tetragonal AlNb2 (space group I4/mmm), on the lattice of Nb2In by SevenNet-0 (machine-learned potential) (remark: without LO-TO splitting) -> ω_max(Γ) 241 cm^-1